DFT results

At the HSE06 level, orthorhombic RbV(HPO3)2 (Cmc21) shows a high-frequency dielectric constant of 2.72, a RI of 1.65, an optical anisotropy Δn of 0.136, a reflectance R (hν < Eg) of 0.060 and an αe of 13.8 Å³ per formula unit.

At the r²SCAN + spin-orbit coupling level, tetragonal Hf2ZrNi4Sb4 (I-42m) (remark: The undoped crystal's own electrons and holes change the coefficient by 10 μV/K or more up to 10¹⁸ per cm³ at 600 K and up to 10¹⁹ at 900 K, and the second set's often at heavier doping and lower temperature too. Those values, of which some even have their sign reversed, hang on the gap, and on giving electrons and holes the same relaxation time. HSE06 gives these bands a gap of 0.87 eV) shows an intrinsic σ/τ along the a axis at 600 K of 0.0072 ×10¹⁸ per Ω m s, an intrinsic σ/τ along the a axis at 900 K of 0.17 ×10¹⁸ per Ω m s, a ratio of c-axis electrical conductivity to relaxation time at 600 K without doping of 0.0085 ×10¹⁸ per Ω m s and a ratio of c-axis electrical conductivity to relaxation time at 900 K without doping of 0.20 ×10¹⁸ per Ω m s.

According to r²SCAN and HSE06, trigonal potassium hexafluororhenate(IV) (K2ReF6) (P-3m1) has a high-frequency dielectric constant of 2.18, an ε_ion of 4.29, a RI of 1.48, an optical anisotropy Δn of 0.022, a reflectance R (hν < Eg) of 0.037 and an αe of 9.04 Å³ per formula unit.

At the HSE06 + spin-orbit coupling level, conduction-band electrons in tetragonal Ag2BeGeSe4 (I-4) shows a thermoelectric power at 900 K and a carrier density of 1e+18 cm⁻³ of -452 uV/K, a thermoelectric power at 900 K and a carrier density of 1e+19 cm⁻³ of -268 uV/K and a thermoelectric power at 900 K and a carrier density of 1e+20 cm⁻³ of -151 uV/K.

At the r²SCAN + spin-orbit coupling level, holes in the valence band of tetragonal Zr2Pt2InSb (I-42d) (remark: The undoped crystal's own electrons and holes change the coefficient by 10 μV/K or more up to 10¹⁹ per cm³ at 900 K, and the second set's often at heavier doping and lower temperature too. Those values hang on the gap, and on giving electrons and holes the same relaxation time. HSE06 gives these bands a gap of 1.16 eV) shows a thermoelectric power at room temperature and a carrier density of 1e+18 cm⁻³ of 559 uV/K, a thermoelectric power at room temperature and a carrier density of 1e+19 cm⁻³ of 362 uV/K, a thermoelectric power at room temperature and a carrier density of 1e+20 cm⁻³ of 176 uV/K and a thermoelectric power at room temperature and a carrier density of 1e+21 cm⁻³ of 49 uV/K.

According to r2SCAN, cubic TaRuAs (F-43m) has a phonon free energy Fph(50 K) of 34 meV per atom, a phonon free energy Fph(100 K) of 31 meV per atom, a phonon free energy Fph(200 K) of 15 meV per atom, a phonon free energy Fph(298 K) of -11 meV per atom, a phonon free energy Fph(600 K) of -136 meV per atom and a phonon free energy Fph(1000 K) of -359 meV per atom.

According to r2SCAN, defect chalcopyrite HgGa2S4 (I-4) (remark: signs depend on the cell's orientation) has an electronic contribution to the Pockels coefficient r41 of -2.84 pm/V, an electronic contribution to the Pockels coefficient r63 of -2.70 pm/V, an electronic contribution to the Pockels coefficient r51 of 0.56 pm/V and an electronic contribution to the Pockels coefficient r13 of 0.53 pm/V.

At the r²SCAN+rVV10 level, BaSiP2 (C2/c) (at 300 K) shows a v_median of heat carriers along the axis of largest κ of 1.7 km s⁻¹ and a median phonon lifetime (heat-carrying modes, κ_max direction) of 3.6 ps.